Simulation summary

With r2SCAN meta-GGA, we obtain for CuIrMo2Ti4 (space group No. 123) a volumetric mass density of 8.86 g/cc, a cohesive energy of the solid of 5.53 eV per atom and an electronic DOS g(E_F) of 0.41 per eV per atom.